First-principles data

* WSe2, neutral W on the Se site (W_Se) in a sheet, 36-atom supercell: DFT-PBE (remark: doubtful) net spin magnetic moment per cell 2 μ_B
* Ge2AlSi13 (P1), near configuration: DFT-PBEsol (remark: doubtful) net spin magnetic moment per cell 0.142 μ_B, highest spin moment of any atom 0.013 μ_B
* MgZn5O6 (Cm), Cu on the Zn site (Cu_Zn) (site 1 of 5), substituted fraction x = 1/15: DFT-r2SCAN net spin magnetic moment per cell 1 μ_B, highest spin moment of any atom 0.661 μ_B
* ordered In0.5Al0.5Sb (P3m1), Ge on the Al site (Ge_Al), doped at 1 in 9, biaxially strained by -1% in the (0001) plane: revTPSS (remark: doubtful) net spin magnetic moment per cell 0.500 μ_B, highest spin moment of any atom 0.052 μ_B
* ceria (CeO2) (Fm-3m), N on the O site (N_O), substituted fraction x = 1/16: DFT-PBE net spin magnetic moment per cell 1 μ_B, highest spin moment of any atom 0.415 μ_B
* MgCdZnO3 (Cmc21), N substituting for O (next to 1 Cd, 1 Mg and 2 Zn), 8.33% N: DFT-PBE net spin magnetic moment per cell 0.999 μ_B
* ordered In0.5Ga0.5Se0.5Te0.5 (P-6m2), Bi on the Te site (Bi_Te), substituted fraction x = 1/8: DFT (LDA) (remark: doubtful: the moment doesn't fit the electron count, so bands are partly filled on this k-mesh) net spin magnetic moment per cell 0.562 μ_B, highest spin moment of any atom 0.105 μ_B
* willemite-II Si3N4, neutral missing N atom (v_N), 28-atom supercell: DFT-r2SCAN net spin magnetic moment per cell 1 μ_B, highest spin moment of any atom 0.103 μ_B
* ordered CuGa0.5Al0.5S2 (I-4), neutral missing Cu atom (v_Cu) (site 2 of 2), +2.25% biaxial strain in the (001) plane, 32-atom supercell: optB88-vdW (remark: doubtful: the moment doesn't fit the electron count, so bands are partly filled on this k-mesh) net spin magnetic moment per cell 0.686 μ_B, highest spin moment of any atom 0.064 μ_B
* CdZn5O6 (R3), neutral Zn vacancy (site 3 of 3), 24-atom cell: SCAN (remark: doubtful: the moment doesn't fit the electron count, so bands are partly filled on this k-mesh) net spin magnetic moment per cell 1.679 μ_B, highest spin moment of any atom 0.336 μ_B
* Ti2N2O (Cmc21), P on the O site (P_O), substituted fraction x = 1/6: PBEsol+U net spin magnetic moment per cell 1 μ_B, highest spin moment of any atom 0.646 μ_B
* H12CrN4Cl2I (C2/m), neutral Cl vacancy, 40-atom cell: DFT (LDA) net spin magnetic moment per cell 7 μ_B, highest spin moment of any atom 4.014 μ_B